DFT results

Within r2SCAN, P solute at the Σ9(114)[1-10] STGB in fcc Rh (one solute per 1.23 nm² of boundary area) (remark: this method missed its lab check) is found to have a segregation energy from a substitutional site in bulk Rh (negative if bound) (most stable site) of -0.96 eV.
Within r2SCAN, interfacial S in the Rh(111)/Ta-TaN(0001) coincidence interface (Ta-terminated TaN, WC structure type) (on the most strongly compressed Rh site, 1.00 nm²/solute, 16:13 matched surface cells, rotated 13.9°, TaN strained by 1.5%/1.5%) (remark: not checked against measurements; an idealized interface, with no sites tried inside the TaN) is found to have a segregation energy from a substitutional site in bulk Rh (negative if bound) of -0.36 eV.
Ni at the coincidence interface of Rh(111) with β-Si3N4(0001) (one solute atom per 1.56 nm², matched at 25:3 surface cells, rotated by 30°, Si3N4 strained by 2% and 2%) was studied in PBEsol (remark: not checked against measurements; an idealized interface, with no sites tried inside the Si3N4), where its segregation energy from a substitutional site in bulk Rh (negative if bound) (most stable site) equals -0.38 eV.
Within r2SCAN+rVV10, Cl impurity at the coincidence-matched Rh(111)/bilayer-graphene heterointerface (substituting on the most open Rh site, one solute atom per 0.81 nm², matched at 13:16 surface cells, rotated by 13.9°, graphene strained by -1.6% and -1.6%) (remark: not checked against measurements; an idealized interface, with no sites tried inside the graphene) is found to have a segregation energy from a substitutional site in bulk Rh (negative if bound) of -2.95 eV.
P segregated to the Rh(111)/Ru(0001) coherent interface (solute coverage 1 atom per 0.75 nm², 1:1 coincidence cell, 0° rotation, Ru strained -0.6% and -0.6%) was studied in PBEsol (remark: not checked against measurements; an idealized interface, with no sites tried inside the Ru), where its segregation energy from a substitutional site in bulk Rh (negative if bound) (most stable site) equals -0.02 eV.
Within r2SCAN, Ru at the Rh(111)/TiN(111) coincidence interface with Ti-terminated TiN (substituting on the most open Rh site, one solute atom per 1.00 nm², matched at 16:13 surface cells, rotated by 13.9°, TiN strained by -0.4% and -0.4%) (remark: not checked against measurements; an idealized interface, with no sites tried inside the TiN) is found to have a segregation energy from a substitutional site in bulk Rh (negative if bound) of 0.34 eV.
Cu at the coincidence interface of Rh(111) with Si-terminated 3C-SiC(111) (substituting on the most compressed Rh site, one solute atom per 0.75 nm², matched at 4:3 surface cells, rotated by 30°, SiC strained by 0.7% and 0.7%) was studied in r2SCAN (remark: not checked against measurements; an idealized interface, with no sites tried inside the SiC), where its segregation energy from a substitutional site in bulk Rh (negative if bound) equals -0.14 eV.
Within r2SCAN, interfacial P in the Rh(111)/SiO2(0001) coincidence interface (crystalline SiO2, α-quartz structure, O-terminated) (substituting on the most open Rh site, one solute atom per 0.81 nm², matched at 13:4 surface cells, rotated by 13.9°, SiO2 strained by -1.5% and -1.5%) (remark: not checked against measurements; an idealized interface, with no sites tried inside the SiO2; a lower, rearranged form isn't counted) is found to have a segregation energy from a substitutional site in bulk Rh (negative if bound) of -1.37 eV.